Simulation summary

Compound; Space group; Case; Theory; Remark; Result
W2RuPt; P4/mmm; on the lattice of W2RuNi; PBEsol; doubtful; N(E) within ~0.2 eV of EF 0.432 states/eV per atom
TiSiGe; #43; +3% strain along [100], no Poisson relaxation; LAK; -; N(E) within ~0.2 eV of EF 0.328 states/eV per atom
B11 TiAg; -; -; OFR2; -; N(E) within ~0.2 eV of EF 0.513 states/eV per atom
Hf5Ru3; #123; in the Ti5Ru3 lattice; HSE06; -; "N(E) within ~0.2 eV of EF 0.432 states/eV per atom; VRH shear modulus G 158.1 GPa; Hill Young's modulus EH 412.0 GPa; C11 603.0 GPa; C12 230.4 GPa; C13 244.4 GPa"